First-principles data

Within RPBE//rev-vdW-DF2, AlI3 adsorbed on Al-terminated Al3Ti(110) precovered with 6.4 I per nm² (1.4 nm² cell) (remark: the same calculation in rev-vdW-DF2 missed its lab check on clean surfaces; the layer rearranges into a higher form than its reference, and a lower one may exist; an adsorbed state may be short-lived; it may split as it lands; the layer has a lower arrangement that the search missed) is found to have an adsorption energy ΔE$_{ads}$ (exothermic negative) of 2.97 eV and a coverage-induced change in adsorption energy from the clean surface (positive if weaker) of 4.33 eV.